Computed values

formula	space group	theory	remark	B_0 [GPa]	measured
In2Al2PSb3	R3m, rhombohedral	PET-OMAD-S (machine-learned potential)	-	50	-
LaCuO2	P63/mmc, hexagonal	DFT (PBEsol)	-	111	LaCuO2 (delafossite, R-3m): bulk modulus = 154 GPa (powder, 298 K, 3rd-order Birch-Murnaghan fit, high-pressure XRD)
NaAgLiRhH6	F-43m, cubic	vdW-DF3-opt1	-	60	-
BaGeTeO6	P-6c2	vdW-DF2	-	86	-
Ir4Sn3Pb5	P-43m, cubic	DFT (PBEsol)	-	109	-
KLaZr2O6	P4/mmm	DFT (PBEsol)	-	167	-
SrYInSnO6	R3, rhombohedral	MACE-MPA-0 (machine-learned potential)	-	125	-
Ta4GaInC2	P-6m2, hexagonal	PET-OMat-S (machine-learned potential)	-	178	-
In6AsP2Sb3	C2/m, monoclinic	PET-MAD-S 1.6 (machine-learned potential)	-	59	-
ordered Sr0.5Ba0.5O2	C2/m, monoclinic	MACE-MPA-0 (machine-learned potential)	-	81	-
ZrTiPd	I4mm, tetragonal	EAM (force field)	doubtful: it relaxed to a cell whose proportions differ from the given one's by over 8%	142	-
Nb6VAl	Pm-3, cubic	PET-MAD-S 1.6 (machine-learned potential)	-	141	-
Ag2HgSnSe2Te2	Fmm2, orthorhombic	DFT (PBEsol)	-	48	-
Pd2InAl	Fm-3m	DFT (PBEsol)	-	154	-
MgCd3STe3	P3m1, trigonal	MACE-MPA-0 (machine-learned potential)	-	36	-
Ti7VC4	R3m	MACE-MPA-0 (machine-learned potential)	-	135	-